Computed values

PBEsol+DMFT predicts that the (110) face of FeCo5Ga4 (P4/mmm) (thickness t = 4.0 Å) has a highest long-lived on-site d-electron moment in the paramagnetic (PM) phase of 2.511 Bohr magnetons and a maximum equal-time d-shell moment of 2.750 Bohr magnetons.
HSE06 gives In substituting for Zn (6-fold site) in ScZn2 (P63/mmc) (1 in 24) a substitution energy of 0.01 eV.
r2SCAN predicts that gallium substituting for aluminum in AlB2P3 (Pmm2) (1/8 substitution) has a substitution energy of 0.19 eV.
PBEsol gives ScTi7In2C4P2 (Aem2) (far pair) an electronic density of states near the Fermi level (within about 0.4 eV) of 0.525 states/eV per atom.